First-principles data

1. low-density amorphous InGaZnO4 (5.24 g/cm³), H atom (neighbours Zn at 1.64 Å (which has 3 O), Zn at 1.78 Å (4 O); nearest O at 2.50 and 2.72 Å) at an O vacancy holding one H (charge 0; as H on metal; the missing O was bonded to 1 Ga and 2 Zn; nearest metals Ga at 1.8 Å, Zn at 1.9 Å, Zn at 2.1 Å, Zn at 2.8 Å and Zn at 3.8 Å): HSE06 on r²SCAN geometries (remark: a learned potential made the glass; it may ionize in a larger cell; this form is never the stable one in HSE06) local s spin magnetization inside the PAW sphere 0.023 electrons